Calculated properties

Q: What does vdW-DF3-opt2 give for the (110) facet of face-centered cubic strontium?
A: The surface formation energy is 0.50 J m-2.

Task: estimate the DFT-r2SCAN result for the (111) surface of Sr16Co7ScNb8O48 (Fm-3m) (no spin).
Answer: surface formation energy 1.74 J m-2

Task: estimate the DFT-r2SCAN result for the (110) surface of ZnMnSi2O6 (C2/c).
Answer: surface formation energy 0.88 J m-2

Task: estimate the DFT-r2SCAN result for the (321) facet of SnGaNb₆ (Pm3̄).
Answer: surface formation energy 2.09 J m-2

Task: estimate the DFT-r2SCAN result for the (107) surface of Ta2Nb2Pd (I4/mmm).
Answer: surface formation energy 2.25 J m-2

Task: estimate the DFT-r2SCAN result for the (112̄) facet of Ga₃CuHf₂ (Cm).
Answer: surface formation energy 1.68 J m-2

Q: What does r2SCAN+rVV10 give for the (210) facet of ordered Mg₀.₅Zn₀.₅O (Pna2₁)?
A: The surface formation energy is 1.50 J m-2.

Q: What does DFT-r2SCAN give for the (110) facet of Zn₅V₄ (I4/mmm)?
A: The surface formation energy is 1.66 J m-2.

Q: What does DFT-r2SCAN give for the (001) surface of BaSr3Hf4O12 (Pm)?
A: The surface formation energy is 1.46 J m-2.

Task: estimate the DFT-r2SCAN result for the (100) facet of ordered Mg₀.₂Cd₀.₈O (I4/m).
Answer: surface formation energy 1.02 J m-2

Task: estimate the DFT-r2SCAN result for the (110) surface of Ti2VPd (Fm-3m).
Answer: surface formation energy 1.98 J m-2

Task: estimate the r2SCAN+D4 result for the (01-12) surface of Ge8Te7Se (R3m).
Answer: surface formation energy 0.36 J m-2

Q: What does DFT-r2SCAN give for the (212) facet of Al₂₄WTi₇ (P4/mmm)?
A: The surface formation energy is 1.91 J m-2.

Task: estimate the DFT-r2SCAN result for the (101) facet of MoHg₃Mg₈S₁₂ (P1) (remark: may be polar).
Answer: surface formation energy 0.44 J m-2

Task: estimate the DFT-r2SCAN result for the (101̄0) facet of Pd₆NaAs₄ (P6̄m2).
Answer: surface formation energy 0.81 J m-2

Q: What does DFT-r2SCAN give for the (110) facet of AuPd₂₃Sr₈O₃₂ (I4̄m2)?
A: The surface formation energy is 1.61 J m-2.

Q: What does DFT-r2SCAN give for the (131) facet of V₅Si (Cmmm)?
A: The surface formation energy is 2.46 J m-2.

Task: estimate the DFT-r2SCAN result for the (100) facet of Nb₂Zr₆O₁₇ (C2).
Answer: surface formation energy 2.52 J m-2

Task: estimate the DFT-r2SCAN result for the (112̄4) facet of NiAs-type SnAu.
Answer: surface formation energy 0.71 J m-2

Task: estimate the r2SCAN+rVV10 result for the (110) facet of HgSc₃N (Pm3̄m).
Answer: surface formation energy 2.02 J m-2

Task: estimate the DFT-r2SCAN result for the (001) facet of Al₂Mg₁₀Ba (Fmmm).
Answer: surface formation energy 0.83 J m-2

Q: What does r2SCAN+rVV10 give for the (021) facet of IrCo₂ (Cmcm) (no spin)?
A: The surface formation energy is 3.17 J m-2.

Q: What does DFT-r2SCAN give for the (112̄4) facet of InLu₂ (P6₃/mmc) (remark: perhaps lowered by a distortion)?
A: The surface formation energy is 1.15 J m-2.

Q: What does DFT-r2SCAN give for the (110) surface of Ti8FeCu3 (P4/mmm) (no spin)?
A: The surface formation energy is 2.17 J m-2.